Within r²SCAN, a neutral H interstitial in La2ZnGe (Fm-3m) (32-atom cell, from the pure elements) is found to have a defect formation energy of -0.1 eV.

CoNi3 (P4/mmm) was studied in MEAM (force field), where its volume equals 11 Å³ per atom.

The (100) surface of Ba2ZnAsSb (P21/m) (14.9 Å film) was studied in vdW-DF3-opt2, where its electron affinity equals 2.8 eV.

Mg₁₀SeSTe₈ (C222) was studied in HSE06, where its energy of formation equals -1.1 eV per atom.

The (110) surface of TiRu2Si (Fm-3m) (18.9 Å film) was studied in optB88-vdW (remark: doubtful: it includes the strain energy of another functional's geometry), where its surface energy equals 2.6 J/m².

SmSeO₃Cl (Pnma) was studied in HSEsol, where its calculated gap between filled and empty levels equals 3.767 eV and its largest spin moment on one atom equals 4.873 μB.

Within PBEsol, Zr_{Hf} (site 4 of 4) in Hf₄TiV₂N₇ (R3m) (25% Zr) (remark: not the ground state; doubtful) is found to have a density of states within about 0.4 eV of the Fermi level of 0.488 states/eV per atom.

a CsNaPtAs₂(100) slab (Cmcm) (13.6 Å film) was studied in AM05, where its electron affinity equals 1.8 eV.

KRbGeI₄ (Cmcm) was studied in r²SCAN, where its volume equals 44 Å³ per atom.

Within PBEsol, a Sn₂GeSi(010) slab (Pm) (14.8 Å film, hydrogen-capped) is found to have a surface energy relative to the bulk and H2 molecules of 0.271 J/m².

Within PBEsol, MgNiSi3 (I4mm) is found to have a density of states within about 0.4 eV of the Fermi level of 0.351 states/eV per atom.

Within HSE06, Cd₄Zn₃Te₇ (R3m) is found to have a calculated widest gap near the Fermi level of 1.579 eV and a calculated gap between filled and empty levels of 1.579 eV.